First-principles data

compound, case, theory, remark, free-surface segregation energy from a substitutional site in bulk RuAl (negative if bound) (solute on the TiN fracture surface) [eV]
Cu-for-Al substitution at the CSL interface of RuAl(110) and TiN(111) (Ti-terminated), "1 solute per 1.64 nm², 13:21 surface unit cell match, twist angle 11.3°, TiN strain 1.7% and -1.2%", DFT (r2SCAN), "not checked against measurements; an idealized interface, with no sites tried inside the TiN; the conductor would break within itself first", 1.03